Computed values

Formula  System  Theory  Remark  Solute segregation energy to the energetically preferred site from a substitutional site in bulk CoSi2 (negative if bound) [eV]
S substituting for Si at the coincidence interface of Si-terminated CoSi2(111) with two sheets of graphene  1 solute atom/1.10 nm², supercell matching 3:7 surface cells, rotation θ = 10.9°, ε(graphene) = 0.1%, 0.1%  rev-vdW-DF2  not checked against measurements; an idealized interface, with no sites tried inside the graphene  -1.71